{"formula": "gaseous AuF2⁻", "case": "singlet, anion of: gold difluoride", "xc": "ωB97X-D3(BJ)", "Au-F distance (center to ligand) [Å]": 1.990, "F-Au-F angle [degrees]": 180}
{"formula": "gaseous B(GeH3)Cl2", "case": "name: dichloro(germyl)borane", "xc": "CCSD(T)//ωB97X-D3(BJ)", "remark": "not checked against measurements", "vertical ionization energy [eV]": 10.53, "adiabatic ionization energy [eV]": 9.62, "vertical electron affinity [eV]": 0.29, "adiabatic electron affinity [eV]": 0.74, "anion vertical detachment energy [eV]": 1.39}
{"formula": "amorphous Si3N4 with surface densities of 4.3 NH2 and 4.3 NH per nm²", "case": "reaction C5H7O2* + H2O → Hacac + OH* at a full inhibitor layer of acetylacetone (enol) (bound by Hacac + NH2* → C5H7O2* + NH3; 3.4 per nm²), 1.16 nm² periodic slab model", "xc": "HSE06-D3(BJ)//r2SCAN+rVV10", "remark": "r2SCAN+rVV10 missed its lab check on layers' densities and losses; its edge-sharing tetrahedra may be unusually reactive; one patch of a glass that a learned potential made; the slab has a lower form", "reaction energy (from the separated reactants to the adsorbed products) [eV]": -0.81, "reaction energy (from the separated reactants to the separated products) [eV]": -0.24, "desorption energy of the gaseous product [eV]": 0.57}
{"formula": "Rh", "sg": "No. 225", "case": "stretched equally in all directions within (110), thickness unconstrained", "xc": "DFT (PBEsol)", "remark": "not checked against measurements; in r2SCAN an instability sets in before the peak", "ideal biaxial strength (first peak of the true stress) [GPa]": 40.1, "engineering biaxial strain at the peak stress [%]": 14}